Crystal & Symmetry & Case & Theory & Median free path of the heat carriers [nm] & Median speed of heat-carrying phonons [km/s] & Median lifetime of heat-carrying phonons [ps] \\
\hline
orthorhombic distrontium copper trioxide & Immm & temp. 300 K & r²SCAN & 36 & 3.2 & 9.8 \\
Cu3TaTe3S & R3m & at 600 K & r2SCAN+rVV10 & 42 & 1.8 & 19 \\
monoclinic CoVO$_{4}$ & C2/m & temp. 300 K & r2SCAN+U & 68 & 4.0 & 15 \\
monoclinic barium vanadium trisulfide & Cc & temp. 600 K & r²SCAN & 3.4 & 1.9 & 2.0 \\
SrCoOSe & P63mc & at 600 K & r²SCAN & 12 & 2.2 & 5.1 \\
purple plague (AuAl$_{2}$) & - & temp. 600 K & r²SCAN & 30 & 2.1 & 16 \\
monoclinic MgBeSe$_{2}$ & Cm & temp. 600 K & r²SCAN & 43 & 2.6 & 15 \\
CrB-type tantalum monoboride & - & temp. 600 K & r²SCAN & 91 & 2.4 & 35 \\
Na2Si2O5 & P21/c & at 600 K & r²SCAN & 7.0 & 3.1 & 2.3 \\
tetragonal Cu$_{2}$MgO$_{4}$ & I4$_{1}$/a & temp. 600 K & r²SCAN & 8.7 & 3.5 & 2.3 \\
Ta & P-421m & at 300 K & r²SCAN & 39 & 1.9 & 19 \\
Ca2P2Se6 & P21/c & at 600 K & r²SCAN & 8.5 & 2.0 & 3.9 \\